Calculations on the Ge<sub>Al</sub>–Ga<sub>Al</sub> complex in AlN (charge 0, spin 1/2, about Cs symmetry, nucleus: N with 3 Al at 1.86 to 1.89 Å and 1 Ge at 1.99 Å, 1.99 Å from the atom with the most spin) with r2SCAN on HSE06 geometries (remark: this charge is never the stable one; in a test radical the isotropic part was over 25% off the all-electron value) yield a ¹⁴N Fermi contact hyperfine constant of 74.6 MHz and a ¹⁴N dipolar HFCC A<sub>dip</sub> (A∥ = A<sub>iso</sub> + 2A_dip) of 5.68 MHz.